First-principles data

Formula & Symmetry & System & Theory & Result \\
\hline
Cd3ZnSe3Te & Cm & +1.5% uniaxial strain along [100] & DD-RSH-CAM & calculated direct gap E$_{g}$,dir 1.665 eV \\
NiCuBa$_{2}$O$_{4}$ & No. 12 & -3% biaxial strain parallel to (001), zero out-of-plane strain & optB88-vdW & maximum local spin moment 0.444 Bohr magnetons \\
Na$_{2}$KGd$_{3}$S$_{6}$ & No. 12 & - & HSE06 hybrid DFT & calculated electronic band gap 3.18 eV \\
LuNaO$_{2}$ & No. 194 & uniaxial [1$\bar{1}$00] strain of -1% & B1WC & calculated direct gap E$_{g}$,dir 5.061 eV \\
Sn$_{2}$Rh & No. 225 & (001)-plane biaxial strain: +1% & r2SCAN+rVV10 & N(E) within ~0.2 eV of E$_{F}$ 0.362 states/eV per atom; Fermi velocity averaged over the Fermi surface 8.844 10⁵ m/s; strain energy 1.931 meV atom⁻¹; avg. in-plane stress (+ = tension) 1.547 GPa \\
Zn3Al3Sb2AsSe3 & Cm & - & PET-MAD-S 1.6 (machine-learned potential) & polycrystalline shear wave velocity 2.556 km/s; Debye temperature from elastic constants 289.1 K \\
PbBiVO5 & P-1 & at 2.5 GPa & r2SCAN meta-GGA & frequency of the lowest Γ-point optical mode (negative values denote imaginary frequencies) 46.56 cm⁻¹; mean high-frequency relative permittivity 5.170; mean long-wavelength refractive index 2.274 \\
Nb5Zn & P-62m & on the lattice of Zr5Zn & DFT (PBEsol) & product of resistivity and electron mean free path along the c direction 12.52 10⁻¹⁶ Ω m² \\
NbTaSrBa$_{3}$O$_{9}$ & No. 156 & - & HSE06 hybrid DFT & mean atomic volume 15.6 Å^3/atom \\
Ca2Au2PSb & P3m1 & at 4 GPa & optB86b-vdW & N(E) within ~0.2 eV of E$_{F}$ 0.068 states/eV per atom \\
AuAs & No. 164 & - & HSE06 hybrid DFT & calculated electronic band gap 0.00 eV \\
ZnGa$_{2}$S$_{4}$ (zinc thiogallate) & No. 111 & - & DFT (PBEsol) & mean atomic volume 20.4 Å^3/atom \\